Relaxed structures from a DFT study of the reaction N2H4 → NHNH2* + H* (dissociative adsorption) on bare Nb(110)

They can include metastable forms and reference structures, such as a clean host or a free molecule. Learned potentials proposed many of the starting structures, and made any amorphous part.

A slab (H4N2Nb64), relaxed in r2SCAN+rVV10 with the first 32 atoms held:
70
Lattice="11.4108 0 0 -3.8036 10.7582 0 0 0 22.5" pbc="T T F"
Nb 0.951 1.345 6
Nb 3.804 1.345 6
Nb 6.656 1.345 6
Nb 9.509 1.345 6
Nb 0 4.034 6
Nb 2.853 4.034 6
Nb 5.705 4.034 6
Nb 8.558 4.034 6
Nb -0.951 6.724 6
Nb 1.902 6.724 6
Nb 4.755 6.724 6
Nb 7.607 6.724 6
Nb -1.902 9.413 6
Nb 0.951 9.413 6
Nb 3.804 9.413 6
Nb 6.656 9.413 6
Nb 0 0 8.329
Nb 2.853 0 8.329
Nb 5.705 0 8.329
Nb 8.558 0 8.329
Nb -0.951 2.69 8.329
Nb 1.902 2.69 8.329
Nb 4.755 2.69 8.329
Nb 7.607 2.69 8.329
Nb -1.902 5.379 8.329
Nb 0.951 5.379 8.329
Nb 3.804 5.379 8.329
Nb 6.656 5.379 8.329
Nb -2.853 8.069 8.329
Nb 0 8.069 8.329
Nb 2.853 8.069 8.329
Nb 5.705 8.069 8.329
Nb 5.702 4.036 10.644
Nb 6.66 9.412 10.645
Nb 0.964 1.343 10.689
Nb 3.789 1.347 10.69
Nb 6.65 1.342 10.653
Nb 9.515 1.346 10.652
Nb 0.01 4.027 10.67
Nb 2.839 4.046 10.655
Nb 8.563 4.037 10.663
Nb -0.945 6.718 10.663
Nb 1.895 6.731 10.663
Nb 4.748 6.725 10.656
Nb 7.614 6.723 10.656
Nb -1.889 9.403 10.654
Nb 0.941 9.421 10.671
Nb 3.799 9.411 10.664
Nb 4.788 2.697 12.829
Nb 7.578 10.752 12.829
Nb 8.562 0 12.896
Nb 7.605 2.688 12.898
Nb 10.439 2.712 12.887
Nb 0.965 5.363 12.911
Nb 3.774 5.381 12.888
Nb 6.655 5.377 12.892
Nb 9.484 5.402 12.908
Nb 2.879 8.045 12.909
Nb -2.824 8.068 12.889
Nb -0.016 8.087 12.912
Nb 5.71 8.07 12.89
Nb 1.925 10.734 12.887
Nb 1.886 2.732 13.065
Nb -0.937 10.715 13.065
N 2.751 0.719 15.301
N 2.014 1.973 15.301
H 3.736 0.951 15.442
H 1.029 1.742 15.444
H 2.446 0.107 16.057
H 2.32 2.585 16.057

A slab (H4N2Nb64), relaxed in r2SCAN+rVV10 with the first 32 atoms held:
70
Lattice="11.4108 0 0 -3.8036 10.7582 0 0 0 22.5" pbc="T T F"
Nb 0.951 1.345 6
Nb 3.804 1.345 6
Nb 6.656 1.345 6
Nb 9.509 1.345 6
Nb 0 4.034 6
Nb 2.853 4.034 6
Nb 5.705 4.034 6
Nb 8.558 4.034 6
Nb -0.951 6.724 6
Nb 1.902 6.724 6
Nb 4.755 6.724 6
Nb 7.607 6.724 6
Nb -1.902 9.413 6
Nb 0.951 9.413 6
Nb 3.804 9.413 6
Nb 6.656 9.413 6
Nb 0 0 8.329
Nb 2.853 0 8.329
Nb 5.705 0 8.329
Nb 8.558 0 8.329
Nb -0.951 2.69 8.329
Nb 1.902 2.69 8.329
Nb 4.755 2.69 8.329
Nb 7.607 2.69 8.329
Nb -1.902 5.379 8.329
Nb 0.951 5.379 8.329
Nb 3.804 5.379 8.329
Nb 6.656 5.379 8.329
Nb -2.853 8.069 8.329
Nb 0 8.069 8.329
Nb 2.853 8.069 8.329
Nb 5.705 8.069 8.329
Nb 3.793 1.327 10.63
Nb 7.618 6.741 10.63
Nb -1.901 9.413 10.648
Nb 0.94 9.42 10.644
Nb 6.667 9.406 10.645
Nb 0.962 1.344 10.652
Nb 6.664 1.337 10.669
Nb 9.529 1.336 10.658
Nb 0 4.034 10.675
Nb 2.858 4.035 10.682
Nb 5.706 4.034 10.72
Nb 8.553 4.033 10.683
Nb -0.961 6.723 10.651
Nb 1.882 6.732 10.658
Nb 4.747 6.731 10.67
Nb 3.803 9.414 10.652
Nb 2.854 0.012 12.901
Nb 7.667 2.616 12.886
Nb -0.943 2.665 12.9
Nb 1.931 2.683 12.907
Nb 0.945 5.402 12.9
Nb 9.479 5.386 12.906
Nb 3.743 5.452 12.886
Nb -0.028 8.085 12.897
Nb 2.81 8.097 12.905
Nb 5.688 8.093 12.898
Nb 8.557 8.055 12.901
Nb -3.775 10.741 12.896
Nb 1.916 10.735 12.899
Nb 4.797 10.73 12.905
Nb 4.745 2.606 12.96
Nb 6.667 5.462 12.96
N 5.793 3.302 14.98
N 5.621 4.767 14.981
H 6.798 3.145 15.167
H 4.616 4.924 15.167
H 5.287 2.873 15.761
H 6.128 5.195 15.761

A slab (H4N2Nb64), relaxed in r2SCAN+rVV10 with the first 32 atoms held:
70
Lattice="11.4108 0 0 -3.8036 10.7582 0 0 0 22.5" pbc="T T F"
Nb 0.951 1.345 6
Nb 3.804 1.345 6
Nb 6.656 1.345 6
Nb 9.509 1.345 6
Nb 0 4.034 6
Nb 2.853 4.034 6
Nb 5.705 4.034 6
Nb 8.558 4.034 6
Nb -0.951 6.724 6
Nb 1.902 6.724 6
Nb 4.755 6.724 6
Nb 7.607 6.724 6
Nb -1.902 9.413 6
Nb 0.951 9.413 6
Nb 3.804 9.413 6
Nb 6.656 9.413 6
Nb 0 0 8.329
Nb 2.853 0 8.329
Nb 5.705 0 8.329
Nb 8.558 0 8.329
Nb -0.951 2.69 8.329
Nb 1.902 2.69 8.329
Nb 4.755 2.69 8.329
Nb 7.607 2.69 8.329
Nb -1.902 5.379 8.329
Nb 0.951 5.379 8.329
Nb 3.804 5.379 8.329
Nb 6.656 5.379 8.329
Nb -2.853 8.069 8.329
Nb 0 8.069 8.329
Nb 2.853 8.069 8.329
Nb 5.705 8.069 8.329
Nb 0.963 1.337 10.673
Nb 3.803 1.342 10.674
Nb 6.659 1.341 10.656
Nb 9.518 1.343 10.666
Nb 0.005 4.027 10.664
Nb 2.849 4.036 10.652
Nb 5.703 4.03 10.657
Nb 8.56 4.032 10.663
Nb -0.947 6.723 10.652
Nb 1.898 6.733 10.667
Nb 4.753 6.726 10.661
Nb 7.609 6.725 10.654
Nb -1.902 9.413 10.669
Nb 0.939 9.422 10.676
Nb 3.795 9.416 10.668
Nb 6.653 9.419 10.654
Nb -2.841 8.073 12.85
Nb 8.567 0.001 12.902
Nb 11.397 0.011 12.89
Nb 1.891 2.703 12.875
Nb 4.746 2.67 12.86
Nb 7.609 2.685 12.897
Nb 10.442 2.705 12.913
Nb -1.896 5.378 12.898
Nb 0.953 5.383 12.901
Nb 3.799 5.38 12.894
Nb 6.658 5.376 12.889
Nb 0.004 8.065 12.882
Nb 2.88 8.052 12.914
Nb 5.707 8.074 12.896
Nb 1.907 10.753 12.891
Nb 2.849 0.001 13.133
N 2.784 0.025 15.445
H -2.743 9.819 15.717
H 0.925 0.668 15.763
H 3.199 0.882 15.804
H -0.438 10.036 15.821
N -2.315 10.654 16.128

A slab (H4N2Nb64), relaxed in r2SCAN+rVV10 with the first 32 atoms held:
70
Lattice="11.4108 0 0 -3.8036 10.7582 0 0 0 22.5" pbc="T T F"
Nb 0.951 1.345 6
Nb 3.804 1.345 6
Nb 6.656 1.345 6
Nb 9.509 1.345 6
Nb 0 4.034 6
Nb 2.853 4.034 6
Nb 5.705 4.034 6
Nb 8.558 4.034 6
Nb -0.951 6.724 6
Nb 1.902 6.724 6
Nb 4.754 6.724 6
Nb 7.607 6.724 6
Nb -1.902 9.413 6
Nb 0.951 9.413 6
Nb 3.804 9.413 6
Nb 6.656 9.413 6
Nb 0 0 8.329
Nb 2.853 0 8.329
Nb 5.705 0 8.329
Nb 8.558 0 8.329
Nb -0.951 2.69 8.329
Nb 1.902 2.69 8.329
Nb 4.754 2.69 8.329
Nb 7.607 2.69 8.329
Nb -1.902 5.379 8.329
Nb 0.951 5.379 8.329
Nb 3.804 5.379 8.329
Nb 6.656 5.379 8.329
Nb -2.853 8.069 8.329
Nb 0 8.069 8.329
Nb 2.853 8.069 8.329
Nb 5.705 8.069 8.329
Nb 3.808 1.343 10.645
Nb 6.652 9.417 10.645
Nb 6.66 1.348 10.651
Nb 0.948 1.35 10.654
Nb 9.512 1.351 10.658
Nb -0.005 4.037 10.661
Nb 2.843 4.049 10.668
Nb 5.709 4.04 10.689
Nb 8.551 4.038 10.665
Nb -0.946 6.722 10.661
Nb 1.908 6.722 10.664
Nb 4.751 6.719 10.689
Nb 7.616 6.711 10.667
Nb -1.898 9.409 10.654
Nb 0.949 9.408 10.659
Nb 3.801 9.41 10.65
Nb 4.793 2.641 12.827
Nb 5.667 8.118 12.828
Nb 2.859 0.001 12.895
Nb 5.693 0.005 12.893
Nb 11.405 0 12.895
Nb -0.919 2.666 12.906
Nb 1.89 2.713 12.878
Nb 7.626 2.686 12.907
Nb 0.97 5.373 12.903
Nb 9.489 5.388 12.903
Nb -2.841 8.047 12.878
Nb -0.032 8.095 12.907
Nb 2.835 8.073 12.906
Nb 4.768 10.755 12.891
Nb 6.721 5.347 13.049
Nb 3.738 5.414 13.049
N 4.543 5.137 15.26
N 5.918 5.62 15.261
H 4.583 4.128 15.408
H 5.878 6.629 15.411
H 6.457 5.207 16.023
H 4.004 5.548 16.023

A slab (H4N2Nb64), relaxed in r2SCAN+rVV10 with the first 32 atoms held:
70
Lattice="11.4108 0 0 -3.8036 10.7582 0 0 0 22.5" pbc="T T F"
Nb 0.951 1.345 6
Nb 3.804 1.345 6
Nb 6.656 1.345 6
Nb 9.509 1.345 6
Nb 0 4.034 6
Nb 2.853 4.034 6
Nb 5.705 4.034 6
Nb 8.558 4.034 6
Nb -0.951 6.724 6
Nb 1.902 6.724 6
Nb 4.755 6.724 6
Nb 7.607 6.724 6
Nb -1.902 9.413 6
Nb 0.951 9.413 6
Nb 3.804 9.413 6
Nb 6.656 9.413 6
Nb 0 0 8.329
Nb 2.853 0 8.329
Nb 5.705 0 8.329
Nb 8.558 0 8.329
Nb -0.951 2.69 8.329
Nb 1.902 2.69 8.329
Nb 4.755 2.69 8.329
Nb 7.607 2.69 8.329
Nb -1.902 5.379 8.329
Nb 0.951 5.379 8.329
Nb 3.804 5.379 8.329
Nb 6.656 5.379 8.329
Nb -2.853 8.069 8.329
Nb 0 8.069 8.329
Nb 2.853 8.069 8.329
Nb 5.705 8.069 8.329
Nb 0.964 1.343 10.633
Nb 3.799 1.331 10.637
Nb 9.533 1.34 10.65
Nb -0.965 6.734 10.649
Nb 7.606 6.735 10.632
Nb -1.902 9.415 10.638
Nb 6.664 9.407 10.637
Nb 6.669 1.346 10.668
Nb 0 4.039 10.671
Nb 2.861 4.032 10.693
Nb 5.703 4.035 10.735
Nb 8.552 4.037 10.679
Nb 1.888 6.73 10.668
Nb 4.75 6.729 10.668
Nb 0.945 9.417 10.651
Nb 3.804 9.413 10.652
Nb 0.043 0.005 12.882
Nb 2.859 0.018 12.89
Nb 7.715 2.63 12.881
Nb -0.922 2.672 12.895
Nb 1.94 2.715 12.91
Nb 0.884 5.429 12.915
Nb 9.494 5.402 12.916
Nb -0.058 8.117 12.909
Nb 2.812 8.08 12.889
Nb 5.672 8.096 12.866
Nb 8.545 8.066 12.888
Nb 4.822 10.728 12.89
Nb 1.914 10.751 12.895
Nb 4.81 2.571 13.004
Nb 3.767 5.404 13.018
Nb 6.685 5.433 12.969
H 2.277 4.419 14.014
N 5.252 4.938 14.609
N 5.237 3.544 15.044
H 5.272 5.544 15.427
H 6.095 3.306 15.544
H 4.445 3.377 15.667

A slab (H4N2Nb64), relaxed in r2SCAN+rVV10 with the first 32 atoms held:
70
Lattice="11.4108 0 0 -3.8036 10.7582 0 0 0 22.5" pbc="T T F"
Nb 0.951 1.345 6
Nb 3.804 1.345 6
Nb 6.656 1.345 6
Nb 9.509 1.345 6
Nb 0 4.034 6
Nb 2.853 4.034 6
Nb 5.705 4.034 6
Nb 8.558 4.034 6
Nb -0.951 6.724 6
Nb 1.902 6.724 6
Nb 4.755 6.724 6
Nb 7.607 6.724 6
Nb -1.902 9.413 6
Nb 0.951 9.413 6
Nb 3.804 9.413 6
Nb 6.656 9.413 6
Nb 0 0 8.329
Nb 2.853 0 8.329
Nb 5.705 0 8.329
Nb 8.558 0 8.329
Nb -0.951 2.69 8.329
Nb 1.902 2.69 8.329
Nb 4.755 2.69 8.329
Nb 7.607 2.69 8.329
Nb -1.902 5.379 8.329
Nb 0.951 5.379 8.329
Nb 3.804 5.379 8.329
Nb 6.656 5.379 8.329
Nb -2.853 8.069 8.329
Nb 0 8.069 8.329
Nb 2.853 8.069 8.329
Nb 5.705 8.069 8.329
Nb 0.943 1.337 10.641
Nb 8.557 4.033 10.648
Nb -0.965 6.728 10.644
Nb 4.764 6.735 10.628
Nb 7.602 6.716 10.634
Nb -1.897 9.419 10.636
Nb 0.959 9.402 10.647
Nb 6.661 9.409 10.647
Nb 3.811 1.345 10.681
Nb 6.667 1.336 10.683
Nb 9.507 1.344 10.663
Nb -0.003 4.037 10.668
Nb 2.847 4.043 10.722
Nb 5.701 4.029 10.675
Nb 1.901 6.717 10.664
Nb 3.809 9.408 10.663
Nb 0.024 0.008 12.884
Nb 10.434 2.693 12.908
Nb 0.851 5.443 12.884
Nb 6.657 5.363 12.86
Nb 9.479 5.39 12.894
Nb 2.86 8.05 12.892
Nb 5.716 8.025 12.892
Nb -0.028 8.091 12.888
Nb 8.552 8.066 12.88
Nb -0.911 10.715 12.857
Nb 4.837 10.7 12.901
Nb 1.962 10.753 12.943
Nb 7.64 2.65 12.952
Nb 1.841 2.666 12.967
Nb 4.767 2.67 12.992
Nb 3.792 5.477 13.011
H 6.193 1.671 14.034
N 3.272 3.139 14.596
N 3.271 4.532 15.038
H 3.269 2.532 15.413
H 2.401 4.764 15.521
H 4.05 4.702 15.677

A slab (H4N2Nb64), relaxed in r2SCAN+rVV10 with the first 32 atoms held:
70
Lattice="11.4108 0 0 -3.8036 10.7582 0 0 0 22.5" pbc="T T F"
Nb 0.951 1.345 6
Nb 3.804 1.345 6
Nb 6.656 1.345 6
Nb 9.509 1.345 6
Nb 0 4.034 6
Nb 2.853 4.034 6
Nb 5.705 4.034 6
Nb 8.558 4.034 6
Nb -0.951 6.724 6
Nb 1.902 6.724 6
Nb 4.754 6.724 6
Nb 7.607 6.724 6
Nb -1.902 9.413 6
Nb 0.951 9.413 6
Nb 3.804 9.413 6
Nb 6.656 9.413 6
Nb 0 0 8.329
Nb 2.853 0 8.329
Nb 5.705 0 8.329
Nb 8.558 0 8.329
Nb -0.951 2.69 8.329
Nb 1.902 2.69 8.329
Nb 4.754 2.69 8.329
Nb 7.607 2.69 8.329
Nb -1.902 5.379 8.329
Nb 0.951 5.379 8.329
Nb 3.804 5.379 8.329
Nb 6.656 5.379 8.329
Nb -2.853 8.069 8.329
Nb 0 8.069 8.329
Nb 2.853 8.069 8.329
Nb 5.705 8.069 8.329
Nb 0.951 1.334 10.631
Nb 9.523 1.335 10.649
Nb -0.975 6.73 10.649
Nb 4.759 6.738 10.637
Nb 7.594 6.727 10.633
Nb -1.91 9.421 10.637
Nb 6.656 9.413 10.638
Nb 3.807 1.34 10.667
Nb 6.671 1.339 10.667
Nb 0.006 4.031 10.678
Nb 2.855 4.033 10.734
Nb 5.696 4.037 10.693
Nb 8.559 4.029 10.67
Nb 1.889 6.723 10.668
Nb 0.951 9.414 10.652
Nb 3.809 9.41 10.652
Nb 0.012 0.001 12.89
Nb 7.675 2.639 12.913
Nb -0.936 2.667 12.915
Nb 0.842 5.44 12.881
Nb 6.616 5.355 12.908
Nb 9.484 5.397 12.893
Nb -0.067 8.099 12.889
Nb 2.841 8.077 12.894
Nb 5.7 8.052 12.892
Nb 8.515 8.065 12.881
Nb -0.919 10.731 12.867
Nb 1.943 10.746 12.888
Nb 4.812 10.71 12.909
Nb 1.874 2.634 12.969
Nb 4.79 2.666 13.017
Nb 3.749 5.497 13.004
H 6.281 3.651 14.011
N 3.303 3.133 14.608
N 3.315 4.527 15.043
H 3.29 2.527 15.427
H 2.456 4.763 15.542
H 4.106 4.697 15.666
